With r2SCAN+rVV10, we obtain for F/Al(111) with 1.2 F atoms nm⁻² adsorbed on the originally clean surface (surface unit cell of 0.83 nm²) (remark: from a provisional projection) a back-bond strength as mean ICOHP before modification, Al–Al bonds that stay intact at surface Al bonding to 1 added F of -1.97 eV and a back-bond strength as mean ICOHP after modification, intact Al–Al bonds of surface Al bonded to 1 added F of -1.62 eV.